First-principles data

At the r2SCAN level, Ni₄Pd₃Pt₂ [C2/m] shows a D(EF) of 0.83 per eV per atom.
According to r2SCAN, Ag₂Ga₄Al₃ [C2/m] has a D(EF) of 0.30 per eV per atom.
At the r2SCAN level, Sc2Mg3Ag4 [P-3m1] shows a D(EF) of 0.57 per eV per atom.
At the r2SCAN level, TiRuPdAl [P4mm] shows a D(EF) of 0.47 per eV per atom.